First-principles data

When TaWN2 (Imm2) is calculated with DFT (r2SCAN), the Debye temperature (elastic) is 569.4 K.